1. CuAu-ordered Ga2SbAs (P-4m2), C on Sb's site: HSE06 acceptor ionization energy (0/−) 0.02 eV, acceptor level (0/−) below Ec 0.64 eV
2. LiSrSeI (R-3m): HSE06 calculated 1L band gap 4.11 eV
3. rutile titanium(IV) oxide (P42/mnm), palladium incorporated on the titanium sublattice (PdTi): r²SCAN with HSE06 band edges (remark: further charges may be stable) transition level (3−/4−) above Ev 3.05 eV, transition level (3−/4−) below Ec 0.33 eV
4. UPb (I41/amd), (112) surface, ending in UPb over UPb: r2SCAN U magnetic moment (topmost sites, within atomic spheres) 2.67 Bohr magnetons